Simulation summary

Compound; Space group; Theory; Result
LuScV2O8; I-4m2; M06-SX; calculated band gap 5.0 eV
RuPt2; #139; PET-MAD-S 1.6 (machine-learned potential); volume 15 A^3/atom